Calculated properties

[optB86b-vdW on r2SCAN geometries] tetragonal iridium oxide in P4₂/mnm, vacancy-mediated migration of Ag, on Ir's site, paired with a vacancy of Ir, rich limits set by the pure elements or spontaneous vacancies, ignoring other compounds (remark: the same calculation in r2SCAN missed its lab check; a structure wasn't relaxed in its final electronic state; diffusion in real samples may be far faster): activation energy of diffusion with equilibrium vacancies (Ir-rich) = 7.38 eV, activation energy of diffusion with equilibrium vacancies (O-rich) = 4.55 eV
[HSE] wurtzite GaN in P63mc, Cd on Ga's site next to Mn on Ga's site, charge 0, spin 3/2, about Cs symmetry: net spin on all the Cd atoms = 0.00 electrons, net spin on all the Ga atoms = 0.10 electrons, net spin on all the Mn atoms = 3.08 electrons, net spin on all the N atoms = -0.18 electrons
[r2SCAN+rVV10] S-site Pt in free-standing 1T-SnS₂ single layer (remark: a further charge may be stable): most stable charge with Fermi level in mid gap = 0.00 e
[PBE0-D3(BJ)/SMD//B3LYP-D4] H2C2O4-mediated scission of the Ga–O bond of the Ga₂O₃ cluster model Ga(OH)₂(H₂O)-OGa(OH)₂(H₂O) in water, 3 further explicit waters, etchant at 1 mol/L, a path on which the metal first binds the new group (remark: this method missed its lab check; includes the metal's uptake of water; the metal may hold too few waters; forms with a further bridge, which can be much lower, were left out): Gibbs energy of the reactant complex relative to the separated reactants (25 °C) = -13.4 kJ/mol, Gibbs energy of the first transition state relative to the separated reactants (Ga-O forms, 25 °C) = -5.7 kJ/mol, Gibbs energy of the first intermediate relative to the separated reactants (with the bond whole and a new group other than water on the metal, 25 °C) = -35.4 kJ/mol, Gibbs energy of the product complex relative to the separated reactants (25 °C) = -64.9 kJ/mol